Compound & Space group & System & Functional & Remark & Result \\
\hline
SnMoSe4 & Cm & neutral Se vacancy (next to 2 Mo and 1 Sn), 36-atom cell & r2SCAN+rVV10 & - & average outward relaxation of the first-neighbor shell around the defect 0.366 Å; maximum host-atom displacement 0.866 Å \\
SnSi10C & Pm & P substituting for Si (site 10 of 10), 1 in 40 & DFT-r2SCAN & - & cell parameter a 6.584 Å; cell length b 3.777 Å; lattice parameter c 9.252 Å; doped-site bond distance d_avg, averaged over the 4 nearest neighbours 2.304 Å; atomic volume change ΔΩ/Ω0 -0.348 % \\
KVS2O8 & R-3 & neutral O vacancy (4-fold site), 36-atom cell & DFT-r2SCAN & - & total spin moment ms of the cell 6 μB; largest local spin magnetic moment μ_spin 1.865 μB \\
cubic Cu3N & - & point defect Hf_Cu, 1 in 24 & optB86b-vdW & doubtful: it includes the strain energy of another functional's geometry & energy of substitution -0.29 eV \\